Simulation summary

Compound & Space group & System & Theory & Remark & Result \\
\hline
Al7As3Sb4 & #160 & neutral Sb-site vacancy (V_{Sb}) (site 3 of 4), 42-atom cell, chemical potentials of the pure elements & r2SCAN+SOC & doubtful: it includes the strain energy of another functional's geometry & formation energy E_f 3.5 eV \\
HfTi3Cr3N7 & #160 & substitutional Pb on the Ti site (Pb_{Ti}) (site 1 of 3), 11.1% Pb-doped & PBEsol+DMFT & - & maximum dynamically screened moment of a d shell in the paramagnetic state 2.570 μB; maximum equal-time d-shell moment 2.886 μB \\
Y3CuGeS7 & #173 & substitutional Se on the S site (Se_{S}) (site 2 of 3), substitution level 1/28 & PET-OMat-S+D3(BJ) (machine-learned potential) & - & substitution energy E_sub 0.6 eV \\
Sc4RhGa3 & #123 & (110) slab, 11.6 Å thick film & HSEsol & doubtful: it includes the strain energy of another functional's geometry & surface formation energy 1.5 J/m² \\
Hf4Pt4AlInSb2 & #82 & - & DFT (PBEsol) & - & Hill shear modulus 67.81 GPa; modulus of elasticity (Hill average) 177.1 GPa; largest normal-mode wavenumber at the simulation cell's Brillouin-zone center 294.0 1/cm; ΔH_mix relative to Hf2Pt2InSb (I-42d) and Hf2Pt2AlSb (I-42d) -1.126 meV/atom; ν_VRH 0.306; polycrystalline P-wave velocity 4.373 km s⁻¹ \\
TiNb3Al12 & Im-3m & - & r2SCAN meta-GGA & - & ΔEf -0.3 eV atom⁻¹ \\
La2CuO4 & Cmce & Sr substituting for La, 1 in 8 & HSE06 hybrid DFT & doubtful: a missing or small moment may come from starting with too little spin, or none & electronic density of states near the Fermi level (within about 0.4 eV) 0.109 states/eV per atom \\
Ca2Ir4ZnGa3 & P-4m2 & Al substituting for Ga (5-fold site), 16.7% Al & r2SCAN meta-GGA & - & length of lattice vector a 4.250 Å; c 10.01 Å; avg. dopant–NN distance (5 neighbors) 2.446 Å; change in cell volume per atom 0.335 % \\
CaMgAgGa & #216 & (110) slab, 7.3 Å thick film & vdW-DF3-opt2 & - & electronic density of states near the Fermi level (within about 0.2 eV) 0.575 states/eV per atom \\
CaZrIr2 & #123 & neutral Zr-on-Ir antisite defect (Zr_{Ir}), 32-atom cell, chemical potentials of the pure elements & r2SCAN meta-GGA & - & formation energy E_f 2.7 eV \\
Nb2MoCo & #123 & (110) slab, 4.5 Å thick film & DFT (PBEsol) & - & electronic density of states near the Fermi level (within about 0.2 eV) 0.990 states/eV per atom; highest spin moment of any atom 0.000 μB \\
Fe3CoNi & #99 & - & HSE06 hybrid DFT & - & computed band gap 0.0 eV \\
NiAg2Al4 & #107 & (100) slab, 7.1 Å thick film & HSE06 hybrid DFT & doubtful: the cells may differ in a second way, such as a distortion that only some of them made, so their differences needn't come from the stated change & electronic density of states near the Fermi level (within about 0.2 eV) 0.329 states/eV per atom \\
ZrPt4S5Se5 & #8 & two-dimensional (2D) nanosheet, number of layers: 2 & HISS+SOC & doubtful & ionisation energy 6.3 eV \\
IrTe5 & #12 & (010) slab, 6.1 Å thick film & r2SCAN meta-GGA & - & E_vac − EF 4.9 eV \\
AgRh5Co6Al4 & #8 & - & HSE06 hybrid DFT & - & net spin moment 0.8 μ_B/atom \\